Calculated properties

| Formula | Space group | Functional | Remark | Result |
|---|---|---|---|---|
| triclinic CsAlC₂S₂O₄ | No. 2 | r2SCAN | - | volume 17.7 Å³/atom |
| trigonal HgGaCl | No. 156 | LDA | - | hole mass (harmonic mean over directions) 0.525 m_e |
| tetragonal MoPd₃ | No. 139 | LDA | - | density of states within about 0.2 eV of the Fermi level 0.764 states/eV per atom; mean Fermi velocity 3.768 10⁵ m/s |
| tetragonal CaNbO₃ | No. 140 | r2SCAN+rVV10 | doubtful: it includes the strain energy of another functional's geometry | formation energy -3.01 eV/atom |